Computed values

## gas-phase reaction GaMe2Cl + HF → GaMeFCl + CH4
PBE0-D3(BJ) results
enthalpy of reaction at 298 K: -89.8 kJ/mol
ΔS_rxn at 298 K and 1 bar: 2 J/(mol K)